Crystal & Symmetry & Method & Remark & Result \\
\hline
TaSb₂ (201̄) [C2/m]/MgO (100) [Fm3̄m] junction & - & r²SCAN+rVV10 & this method failed a lab check: work of separation & ideal work of separation (W_sep) 0.411 J m-2 \\
CsPbBr₃ (010) [Pnma]/InP (100) [F4̄3m] junction & - & r²SCAN+rVV10 & - & ideal work of separation (W_sep) 0.777 J m-2; smallest cross-interface atomic separation 2.69 Å; interface dipole barrier 0.513 eV \\
Fm-3m TiC(100) on Pm-3m Ca3PN(100), fit 2 & - & r²SCAN+rVV10 with HSE06 band edges & this method failed a lab check: a barrier's change between two metals on one substrate & electron Schottky barrier 1.44 eV; hole Schottky barrier 0.181 eV \\
ScAl₃ (100) [Pm3̄m]/WC (101̄0) [P6̄m2] junction & - & r²SCAN+rVV10 & - & ideal work of separation (W_sep) 4.31 J m-2; smallest cross-interface atomic separation 2.12 Å; contact potential difference V_CPD -1.11 eV \\
Y/a-Al₂O₃ gate stack & - & r2SCAN & a learned potential made the glass; this method failed a lab check: effective work function on HfO₂ & effective metal work function 3.47 eV \\
Bi₂Te₃/MoTe₂ heterobilayer & - & r²SCAN+rVV10 with HSE06 band edges & unreliable, as it has next to no gap; this method failed a lab check: barrier for holes & valence band discontinuity ΔEv (positive if higher in the bottom layer) 0.498 eV \\
Pb (111) coating on polar orthorhombic hafnia-structured ZrO₂ (110) & - & r²SCAN+rVV10 & this method failed a lab check: a work of adhesion's change between two substrates & separation work 0.670 J m-2; min(W_sep, 2γ_metal) 0.674 J m-2; equilibrium contact angle 63.3 ° \\
Fe (110) [Im3̄m]/HgIn (011̄2) [R3̄m] junction & - & r²SCAN+rVV10 & - & ideal work of separation (W_sep) 2.33 J m-2; smallest cross-interface atomic separation 2.60 Å; contact potential difference V_CPD 0.855 eV \\
Fm-3m LaS(100) on I4/mmm Ca4Bi2O(001) & - & r²SCAN+rVV10 & this method failed a lab check: work of separation & ideal work of separation (W_sep) 0.608 J m-2 \\
GaSb/Cd₀.₆₂₅Mg₀.₃₇₅Se heterostructure, (110) orientation, at the in-plane lattice constant of GaSb & - & HSE06 + SOC & - & valence band discontinuity ΔEv (positive if higher in the first layer) 1.83 eV; computed band gap Eg of the first layer 0.593 eV; computed band gap Eg of the second layer 2.01 eV \\
AuZnAl & #70 & r2SCAN & - & W_adh with Zn(0001) (DFT, r²SCAN) 1.13 J m-2 \\
Ca₃SnO (110) [Pm3̄m]/SrTe (100) [Fm3̄m] interface, coincidence cell 2 & - & r²SCAN+rVV10 with HSE06 band edges & - & valence band discontinuity ΔEv (positive if higher in the film) 2.50 eV; conduction band discontinuity ΔEc (positive if higher in the film) 0.538 eV \\
R-3m Pt2Te3(0001) on Ia-3 Dy2O3(110) & - & r²SCAN+rVV10 & this method failed a lab check: work of separation & ideal work of separation (W_sep) 0.483 J m-2 \\
Ir(001) on CaSnO3(001) (orthorhombic perovskite structure) & - & r²SCAN+rVV10 & this method failed a lab check: a work of adhesion's change between two substrates & separation work 2.28 J m-2; min(W_sep, 2γ_metal) 2.28 J m-2; equilibrium contact angle 111 ° \\
Ca₂SnO₄ (101) [Pbam]/Si (110) [Fd3̄m] interface, coincidence cell 2 & - & r²SCAN+rVV10 with HSE06 band edges & - & valence band discontinuity ΔEv (positive if higher in the film) -2.80 eV; conduction band discontinuity ΔEc (positive if higher in the film) 0.562 eV \\
Rh(111) on HfO2(100) (polar orthorhombic hafnia structure) & - & r²SCAN+rVV10 & this method failed a lab check: a work of adhesion's change between two substrates & separation work 1.62 J m-2; min(W_sep, 2γ_metal) 1.62 J m-2; equilibrium contact angle 113 ° \\
PrCd (110) [Pm3̄m] on BP (110) [F4̄3m] & - & r²SCAN+rVV10 with HSE06 band edges & this method failed a lab check: a barrier's change between two metals on one substrate; 4f levels left out & electron Schottky barrier 1.30 eV; hole Schottky barrier 0.649 eV \\
WSSe/HfSe₂ heterobilayer & - & r²SCAN+rVV10 with HSE06 band edges & this method failed a lab check: barrier for holes & valence band discontinuity ΔEv (positive if higher in the bottom layer) -0.625 eV \\
CdBr₂/PdSe₂ heterobilayer & - & r²SCAN+rVV10 with HSE06 band edges & - & conduction band discontinuity ΔEc (positive if higher in the top layer) 0.162 eV \\
NbN (100) [Fm3̄m] on CaB₂O₄ (101) [Pbcn] & - & r²SCAN+rVV10 with HSE06 band edges & this method failed a lab check: a barrier's change between two metals on one substrate & electron Schottky barrier 2.24 eV; hole Schottky barrier 4.98 eV \\
GaGeO₃ & #162 & r2SCAN & - & G 64 GPa; E 165 GPa \\
Th₃Ge₂ & #127 & r2SCAN & - & computed band-gap energy 0.00 eV \\
Pnma Sr2Sn(001) on R-3m Ba3As2O8(01-12) & - & r²SCAN+rVV10 & - & ideal work of separation (W_sep) 0.787 J m-2; smallest cross-interface atomic separation 2.45 Å; interface dipole barrier 1.03 eV \\
LaNi on amorphous Al2O3 & - & r2SCAN & a learned potential made the glass; this method failed a lab check: effective work function on HfO₂ & effective metal work function 3.35 eV \\
I41/amd Sn(110) on P21/c Mg3P2O8(011) & - & r²SCAN+rVV10 & this method failed a lab check: work of separation & ideal work of separation (W_sep) 0.348 J m-2 \\
P-4m2 AlInP2(112) [zincblende (110)] on Pnma NaMgF3(010) & - & r²SCAN+rVV10 & - & ideal work of separation (W_sep) 0.572 J m-2; smallest cross-interface atomic separation 1.73 Å; interface dipole barrier 1.40 eV \\
MgCN₂ (112̄0) [R3̄m]/GeS (100) [Pnma] junction & - & r²SCAN+rVV10 & - & ideal work of separation (W_sep) 0.367 J m-2; smallest cross-interface atomic separation 2.91 Å; interface dipole barrier 0.178 eV \\
Fm-3m Al(100) on P21/c La2SiO5(010), fit 4 & - & r²SCAN+rVV10 with HSE06 band edges & this method failed a lab check: a barrier's change between two metals on one substrate & electron Schottky barrier 2.18 eV; hole Schottky barrier 4.06 eV \\
Pd (100) [Fm3̄m]/Y₂GeO₅ (201̄) [C2/c] junction & - & r²SCAN+rVV10 & this method failed a lab check: work of separation & ideal work of separation (W_sep) 1.22 J m-2 \\
Pt (100) [Fm3̄m]/ZrSi (010) [Cmcm] junction, coincidence cell 3 & - & r²SCAN+rVV10 & - & ideal work of separation (W_sep) 6.04 J m-2; smallest cross-interface atomic separation 2.44 Å; contact potential difference V_CPD 1.34 eV \\
KLaO₂ (101̄4) [R3̄m]/Al₂O₃ (112̄3) [R3̄c] interface & - & r²SCAN+rVV10 with HSE06 band edges & - & valence band discontinuity ΔEv (positive if higher in the film) 0.898 eV; conduction band discontinuity ΔEc (positive if higher in the film) -2.17 eV \\
Ba₃GeO (010) [Pnma]/NaCl (100) [Fm3̄m] interface & - & r²SCAN+rVV10 with HSE06 band edges & - & valence band discontinuity ΔEv (positive if higher in the film) 5.28 eV; conduction band discontinuity ΔEc (positive if higher in the film) -0.826 eV \\